compound  case  functional  remark  result
La in place of Ti at the interface of C49-TiSi2(010) on Si0.5Ge0.5(001)  0.81×10¹⁴ per cm²  DFT-r2SCAN  an idealized interface; this method failed its lab check  E_interface − E_bulk(C49-TiSi2) of the dopant -3.86 eV; electron Schottky barrier height shift, doped minus undoped 0.02 eV
H in an interfacial interstitial site of the Si0.75Ge0.25/Si(110) heterostructure  impurity sheet density 1.19×10¹⁴ cm⁻²  DFT-HSE06  the alloy is an ordered stand-in  E_seg (from bulk Si) -0.01 eV; ΔE_seg (Si0.75Ge0.25 bulk → interface) -0.01 eV; solute partitioning energy from silicon into Si0.75Ge0.25 0.01 eV
N in place of Si at the interface of SiO2 on Si(001), model with a dimer  0.84×10¹⁴ per cm²  DFT-r2SCAN  another sort of site lies lower; an idealized interface; this method failed its lab check  E_seg (from bulk Si) -1.28 eV; dopant-induced potential step at the SiO2/Si interface (positive when SiO2 bands rise relative to Si) -0.03 eV
S in place of Ge or Si at the interface of Si0.75Ge0.25 on Si(110)  1.19×10¹⁴ per cm²  DFT-HSE06  the alloy is an ordered stand-in  E_seg (from bulk Si) -0.10 eV; ΔE_seg (Si0.75Ge0.25 bulk → interface) 0.03 eV; solute partitioning energy from silicon into Si0.75Ge0.25 -0.14 eV
interstitial Cu at the Ge/Si(111) interface  impurity sheet density 1.95×10¹⁴ cm⁻²  DFT-r2SCAN  another sort of site lies lower  E_seg (from bulk Si) 0.01 eV; E_seg (from bulk Ge) -0.59 eV; transfer energy from bulk Si to bulk Ge 0.60 eV
antimony replacing silicon at the interface between TiSi(010) and Si(110)  impurity sheet density 1.59×10¹⁴ cm⁻²  DFT-HSE06  the contact is strongly strained; an idealized interface; the same calculation in r2SCAN failed its lab check  E_seg (from bulk Si) -1.60 eV; ΔE_seg (TiSi bulk → interface) -2.49 eV; solute partitioning energy from silicon into TiSi 0.89 eV
manganese substituted for gallium or indium at the interface between In0.25Ga0.75N and the GaN(0001) substrate  impurity sheet density 2.85×10¹⁴ cm⁻²  DFT-HSE06  a nearly equal site gives another shift  ΔE_seg (In0.25Ga0.75N bulk → interface) 0.03 eV; change in band lineup (In0.25Ga0.75N minus GaN) 0.14 eV
tin substituting for gallium at the Pt(311)/GaN(10-10) interface  impurity sheet density 2.02×10¹⁴ cm⁻²  DFT-r2SCAN  the reference site may not be converged; a lone dopant may differ; an idealized interface; this method failed its lab check on Si and Ge  ΔE_seg (GaN bulk → interface) -2.29 eV